DFT results

Compound, Symmetry, Method, Result
triclinic Y2Te5O13, #2, r2SCAN+rVV10, "lowest optical vibration at Γ 54 cm⁻¹; highest vibration at Γ, with the longitudinal shift 845 cm⁻¹; least principal static permittivity 11.43"
hexagonal CaIn2P2 (calcium indium phosphide), #194, r2SCAN+rVV10, "lowest optical vibration at Γ 39 cm⁻¹; highest vibration at Γ, with the longitudinal shift 334 cm⁻¹"
rhombohedral BiAsSe3, #160, r2SCAN+rVV10, "lowest optical vibration at Γ 31 cm⁻¹; highest vibration at Γ, with the longitudinal shift 221 cm⁻¹; mean frequency of the polar vibrations 33 cm⁻¹"
tetragonal ZnGeTe5, #82, r2SCAN+rVV10, "lowest optical vibration at Γ 58 cm⁻¹; highest vibration at Γ, with the longitudinal shift 235 cm⁻¹"
monoclinic barium dititanate, #12, r2SCAN+rVV10, "lowest optical vibration at Γ -223 cm⁻¹; highest vibration at Γ, with the longitudinal shift 892 cm⁻¹"
chalcopyrite lithium aluminum telluride, -, r2SCAN+rVV10, "lowest optical vibration at Γ 53 cm⁻¹; highest vibration at Γ, with the longitudinal shift 358 cm⁻¹; mean frequency of the polar vibrations 236 cm⁻¹"
orthorhombic LiCaSb (lithium calcium antimonide), #62, r2SCAN+rVV10, "lowest optical vibration at Γ 69 cm⁻¹; highest vibration at Γ, with the longitudinal shift 369 cm⁻¹"
trigonal CsBi(SO4)2, #147, r2SCAN+rVV10, "lowest optical vibration at Γ -44 cm⁻¹; highest vibration at Γ, with the longitudinal shift 1268 cm⁻¹"
tetragonal Pb2Th5O12 (lead thorium oxide), #139, r2SCAN+rVV10, "lowest optical vibration at Γ 33 cm⁻¹; highest vibration at Γ, with the longitudinal shift 594 cm⁻¹; least principal static permittivity 15.18"
Zn2(TeO3)Cl2, Pccn, r2SCAN+D4, "lowest optical vibration at Γ 15 cm⁻¹; highest vibration at Γ, with the longitudinal shift 804 cm⁻¹; least principal static permittivity 6.95"
As4Te3S, C2/c, r2SCAN+rVV10, "lowest optical vibration at Γ -32 cm⁻¹; highest vibration at Γ, with the longitudinal shift 347 cm⁻¹"
hexagonal ordered Ba0.5Sr0.5ThN2, #194, r2SCAN+rVV10, "lowest optical vibration at Γ 27 cm⁻¹; highest vibration at Γ, with the longitudinal shift 509 cm⁻¹; mean frequency of the polar vibrations 173 cm⁻¹"
monoclinic NaAlSiO4, #7, r2SCAN+rVV10, "lowest optical vibration at Γ 109 cm⁻¹; highest vibration at Γ, with the longitudinal shift 1106 cm⁻¹"
monoclinic YScBrCl2, #12, r2SCAN+rVV10, "lowest optical vibration at Γ 70 cm⁻¹; highest vibration at Γ, with the longitudinal shift 283 cm⁻¹"
tetragonal trisodium phosphate, #121, r2SCAN+rVV10, "lowest optical vibration at Γ 127 cm⁻¹; highest vibration at Γ, with the longitudinal shift 1084 cm⁻¹"
orthorhombic Cu2CdSiSe4, #31, r2SCAN+rVV10, "lowest optical vibration at Γ 39 cm⁻¹; highest vibration at Γ, with the longitudinal shift 429 cm⁻¹"
hexagonal tin monosulfide, #186, r2SCAN+rVV10, "lowest optical vibration at Γ 22 cm⁻¹; highest vibration at Γ, with the longitudinal shift 293 cm⁻¹"
tetragonal ScIn2P3S12, #82, r2SCAN+rVV10, "lowest optical vibration at Γ 47 cm⁻¹; highest vibration at Γ, with the longitudinal shift 577 cm⁻¹; mean frequency of the polar vibrations 105 cm⁻¹"
orthorhombic Cs2TeSe2, #44, r2SCAN+rVV10, "lowest optical vibration at Γ 26 cm⁻¹; highest vibration at Γ, with the longitudinal shift 197 cm⁻¹; mean frequency of the polar vibrations 71 cm⁻¹"
monoclinic SbS2, #12, r2SCAN+rVV10, "lowest optical vibration at Γ 50 cm⁻¹; highest vibration at Γ, with the longitudinal shift 479 cm⁻¹; mean frequency of the polar vibrations 51 cm⁻¹"
rhombohedral AuSiP, #160, r2SCAN+rVV10, "lowest optical vibration at Γ 108 cm⁻¹; highest vibration at Γ, with the longitudinal shift 571 cm⁻¹"
tetragonal K4Sr2As2O, #139, r2SCAN+rVV10, "lowest optical vibration at Γ 70 cm⁻¹; highest vibration at Γ, with the longitudinal shift 397 cm⁻¹; mean frequency of the polar vibrations 105 cm⁻¹"
orthorhombic Al2TaO4(PO4), #17, r2SCAN+rVV10, "lowest optical vibration at Γ -47 cm⁻¹; highest vibration at Γ, with the longitudinal shift 1181 cm⁻¹"
rhombohedral In-Pb-Sn compound In2Pb4Sn, #166, r2SCAN+rVV10, "lowest optical vibration at Γ 13 cm⁻¹; highest vibration at Γ, without the longitudinal shift 90 cm⁻¹"